Simulation summary

[DFT-LDA] SrAg2As2(1 0 0) slab in P4/nmm, tetragonal, t_film = 4.4 Å: workfunction = 4.29 eV
[DFT (PBEsol)] Ta3Ge2Si4 in C222, (001) surface, 19.9 Å film: workfunction = 4.29 eV
[DFT (PBEsol)] FeCoB in Ima2, (010) surface, 10.0 Å film: workfunction = 3.98 eV
[DFT (PBEsol)] RuIr2NiAl4(10-10) slab in R-3m, rhombohedral, t_film = 6.0 Å: workfunction = 4.66 eV
[DFT (PBEsol)] ZrNbCN(11-20) slab in R3m, rhombohedral, t_film = 9.6 Å: workfunction = 3.28 eV
[DFT (PBE)] Ge4Te3SSe4, free-standing 2D crystal (remark: doubtful): workfunction = 5.23 eV
[DFT (PBEsol)] CaAl2Si2(11-20) slab in P-3m1, trigonal, t_film = 6.2 Å: workfunction = 4.21 eV
[rev-vdW-DF2] ZnSiTe3 in R3m, rhombohedral, free-standing 2D crystal, layer count 3 (remark: doubtful): workfunction = 5.02 eV
[r2SCAN meta-GGA] TaSnSe4 in P2/m, sheet, 2 layers: workfunction = 5.40 eV
[DFT (PBE)] Zr3Ru3VSi2(10-10) slab in P-62m, hexagonal, t_film = 17.2 Å: workfunction = 3.47 eV
[r2SCAN meta-GGA] TaS2, selenium replacing sulfur in a sheet, on 1 of 24 sublattice sites: workfunction = 5.15 eV
[HSE06 hybrid DFT] GeBiSbTe4 in R3m, rhombohedral, free-standing 2D crystal, layer count 2 (remark: doubtful: the step to a band edge, which was taken from another method's bands, may not hold here): workfunction = 5.45 eV
[DFT (PBE)] ordered Mg0.5Hg0.5S(1 1 0) slab in P4/mmm, tetragonal, t_film = 10.9 Å: workfunction = 4.97 eV
[DFT-LDA] TlGaSeTe in P-3m1, trigonal, free-standing 2D crystal, layer count 2: workfunction = 4.89 eV
[DFT (PBE)] Ni2AlAs(0 1 0) slab in Pmn21, orthorhombic, t_film = 10.8 Å: workfunction = 4.11 eV
[DFT (PBEsol)] WMoGe2Si2(1 1 0) slab in C2/m, monoclinic, t_film = 9.0 Å: workfunction = 4.95 eV
[r²SCAN+rVV10] TiSi(0 1 0) slab in Cmmm, orthorhombic, t_film = 8.2 Å: workfunction = 3.61 eV
[DFT (PBE)] As in Cmce, sheet, 5 layers: workfunction = 4.16 eV [experimental value: As (R-3m): work function 4.79 eV (photoelectric)]
[rev-vdW-DF2] SnSTe in P3m1, trigonal, free-standing 2D crystal, layer count 5 (remark: doubtful): workfunction = 5.75 eV
[WC] BiNbSe4, free-standing 2D crystal: workfunction = 5.63 eV
[rev-vdW-DF2] Ta2NbGe6, (001) film, about 14 Å thick ({0001} on the underlying hexagonal axes), with Hf for the outermost Ta: workfunction = 4.14 eV
[DFT (PBE)] MnP-type ZrTe(0 0 1) slab, t_film = 7.0 Å: workfunction = 3.82 eV
[DFT (PBEsol)] NiSi(0 0 1) slab in Pmmn, orthorhombic, t_film = 18.7 Å: workfunction = 4.62 eV [experimental value: NiSi (Pnma): work function 4.82 eV]
[DFT (PBEsol)] ThCu2Si2 in I4/mmm, (100) surface, 6.1 Å film: workfunction = 4.29 eV
[r2SCAN meta-GGA] CaPd2Ge2 in I4/mmm, (100) surface, 4.4 Å film: workfunction = 4.07 eV
[BLYP] VNbC2(10-10) slab in R-3m, rhombohedral, t_film = 3.5 Å: workfunction = 3.47 eV
[DFT (PBE)] PdSeS(1 0 0) slab in Pca21, orthorhombic, t_film = 11.6 Å: workfunction = 4.63 eV
[DFT (PBEsol)] rock-salt GeC(0 0 1) slab in Fm-3m, cubic, t_film = 10.9 Å: workfunction = 4.59 eV
[PBE+D3(BJ)] ordered CuS0.5Te0.5 in P4mm, tetragonal, free-standing 2D crystal, layer count 2 (remark: doubtful): workfunction = 6.09 eV
[DFT (PBEsol)] CuSn4 in Ccce, (110) surface, 11.1 Å film: workfunction = 4.21 eV
[DFT-LDA] HfGe2, (001) slab, ca. 9 Å thick: workfunction = 4.47 eV
[HSE03] KBiS2 in P4/mmm, (110) surface, 8.9 Å film (remark: doubtful: the step to a band edge, which was taken from another method's bands, may not hold here): workfunction = 4.27 eV